First-principles data

According to HISS, tetragonal MgNbPt2 in No. 123 has a N(E) within ~0.2 eV of E_F of 0.248 states/eV per atom and a Fermi velocity averaged over the Fermi surface of 8.368 10⁵ m/s.